DFT results

Crystal; Symmetry; Theory; Remark; Average volume per atom [Å³ per atom]
orthorhombic FeCuSb2Te2; Pmc21; HISS; not the ground state; 29